Computed values

1. CdZnTe2 (Pmn21): PBE (remark: doubtful) average electronic part of the relative permittivity 9.054, n_avg (long-wavelength limit, mean over directions) 3.009
2. AlN (Fm-3m): PBEsol average electronic part of the relative permittivity 5.152, n_avg (long-wavelength limit, mean over directions) 2.270, Δn (ne − no) 0.000; vs experiment: AlN (P63mc): electronic permittivity 4.6; AlN (phase not stated): refractive index 2.2 (single crystal, approximate, nearly constant over 400-600 nm)